Computed values

We ran PET-MAD-S 1.6 (machine-learned potential) on La6Rh10Pt2Ga3As9 in No. 3 (far configuration) (remark: doubtful: the cells may differ in a second way, such as a distortion that only some of them made, so their differences needn't come from the stated change) and found that its pair association energy (negative favors association) is -0.432 eV.
When LuGaB2O5N in No. 1 (short dopant–dopant distance) is calculated with r2SCAN+D3(BJ)-ATM (remark: doubtful: it includes the strain energy of another functional's geometry), the pair association energy (negative favors association) is -0.195 eV.
We ran MS-B86bl on Ga3Al19In2Sb24 in No. 157 (mid pair) (remark: doubtful: it includes the strain energy of another functional's geometry) and found that its pair association energy (negative favors association) is -0.016 eV.
We ran HISS on Pt2Ni4Al5Ga in No. 107 (short dopant–dopant distance) (remark: doubtful: it includes the strain energy of another functional's geometry) and found that its pair association energy (negative favors association) is 0.203 eV.
We ran PBEsol on Sr4CaB3PN5 in No. 123 (short dopant–dopant distance) (remark: doubtful: the cells may differ in a second way, such as a distortion that only some of them made, so their differences needn't come from the stated change) and found that its pair association energy (negative favors association) is 1.814 eV.
When YTa7Se4 in C2/m (close pair) is calculated with rev-vdW-DF2 (remark: doubtful: it includes the strain energy of another functional's geometry), the pair association energy (negative favors association) is -0.234 eV.
We ran HSE06 on In4Ga2B2As7N in Cm (middle pair) (remark: doubtful: it includes the strain energy of another functional's geometry) and found that its pair association energy (negative favors association) is -1.511 eV.
We ran BEEF-vdW on Mg6Cd15Sb2Te19 in No. 8 (short dopant–dopant distance) (remark: doubtful: it includes the strain energy of another functional's geometry) and found that its pair association energy (negative favors association) is -0.329 eV.
When Na6P2SbSe7 in No. 160 (far configuration) is calculated with SOGGA11 (remark: doubtful: it includes the strain energy of another functional's geometry), the pair association energy (negative favors association) is -0.310 eV.
We ran MACE-MPA-0 (machine-learned potential) on ZnTa2SO5 in No. 38 (short dopant–dopant distance) and found that its pair association energy (negative favors association) is -0.858 eV.
We ran HSE06 on Y4Hf4Zn7Cd in No. 139 (short dopant–dopant distance) (remark: doubtful: it includes the strain energy of another functional's geometry) and found that its pair association energy (negative favors association) is -0.058 eV.
We ran r2SCAN on Cu4Hg2Sn2Te7I in Cm (far pair) and found that its pair association energy (negative favors association) is -0.157 eV.